DFT (PBE) run on strontium sulfate [I4₁/a] finished: calculated direct gap Eg^dir = 5.90 eV
hybrid DFT (HSE06) run on Li₄SbS₂I₃ [P2₁] finished: calculated E_gap = 2.7 eV
DFT (r2SCAN) run on Cs₂TeBr₂F₄ [I4/mmm] finished: formation enthalpy = -2.1 eV atom⁻¹
DFT (PBE) run on CeMn₂Co₃P₃ [Cmcm] finished: net spin moment = 0.0 μB per atom